DFT results

formula & symmetry & case & functional & cell volume per atom [Å3/atom] \\
\hline
CsLiPb2Cl6 & P4/mmm & at 6 GPa & PBE & 30 \\